formula & system & theory & remark & ground-state q_Bader(Ti) [e] & Q_Bader of Ti (final state, incl. core-hole charge) [e] \\
\hline
hydroxylated anatase TiO2(001) surface (4.7 terminal OH/nm²) & surface Ti atom (bonded to 4 O, and to O of the adsorbate; 1.5 Å below the adsorbate-free surface's top heavy atom) beside reacted MeCHO (turned into C2H5O2 (with OH from the slab, on Ti)), θ = 0.78 nm⁻² & r2SCAN on r2SCAN+rVV10 geometries & the real surface's full reconstruction is left out; other products may be lower & 2.27 & 2.07 \\